crystal & symmetry & method & B$_0$ [GPa] \\
\hline
orthorhombic cesium lanthanum bismuth telluride (Cs$_5$LaBi$_4$Te$_{10}$) & Cmcm, orthorhombic & r²SCAN+rVV10 & 28 \\
triclinic HfLa$_2$MnO$_{24}$W$_6$ & P1, triclinic & r2SCAN meta-GGA & 56 \\
monoclinic CuNbORbTe$_3$Tl & P2$_1$/c, monoclinic & r2SCAN meta-GGA & 12 \\
hexagonal CsMgBi intermetallic & P6$_3$/mmc, hexagonal & r2SCAN meta-GGA & 19 \\